DFT results

Compound  Symmetry  System  Method  Remark  Result
hexagonal Ni6HfGe4  P-6m2  -  r2SCAN  -  mean energy of a set of vacancies 0.89 eV
tetragonal La4SiO2  I4/mmm  (103) surface  r2SCAN  -  work function 2.84 eV
tetragonal Bi2La4Te  P4/mmm  -  r2SCAN+rVV10  -  volume 39.0 Å³/atom
monoclinic Mg2TeO5  C2/c  (100) surface  r2SCAN  -  surface energy 1.10 J/m2
tetragonal NiMgO2  P4/mmm  -  r2SCAN  -  magnetic moment 0.00 μB/atom
cubic InTi3B  Pm-3m  (100) surface  r2SCAN  on the Ti2B side of (100), next to B and Ti  energy of H2's fragments side by side in r2SCAN -1.75 eV
rhombohedral ScAuO2  R-3m  -  r2SCAN  -  formation energy -2.43 eV/atom
AlB2-type YB2  P6/mmm  (21-31) surface  r2SCAN+rVV10  -  work function 3.00 eV
tetragonal Rh4KGe6  I-42m  -  r2SCAN  -  formation energy -0.37 eV/atom
Os3PtAl4  Pmmm  (111) surface  r2SCAN  -  surface energy 2.53 J/m2
orthorhombic AlHfScSi2  Imm2  -  r2SCAN  -  bulk modulus 128 GPa
orthorhombic Zn2BaO3  Immm  (011) surface  r2SCAN  -  ionization potential 3.28 eV